First-principles data

Q: What does SevenNet-l3i5 (machine-learned potential) give for Sb substituting for Ge (Sb(Ge)) (site 2 of 3) in Ca₂Ge₄PdPt₃ (space group C222) (1 out of 12)?
A: The energy of substitution is 0.3 eV.